## HCl adsorbed on clean Ge(100)-p(2×2) with tilted dimers, 6.3 molecules nm⁻², simulation cell with a 1.28 nm² cross-section parallel to the surface
r2SCAN+rVV10 results
remark: a rebuilt layer, which a real surface needn't reach; from a provisional projection
mean ICOHP of the intact back bonds to Ge before the modification (lifted surface Ge bonded to 2 Cl and 1 H of the added atoms): -4.64 eV
mean ICOHP of the intact back bonds to Ge after the modification (lifted surface Ge bonded to 2 Cl and 1 H of the added atoms): -5.10 eV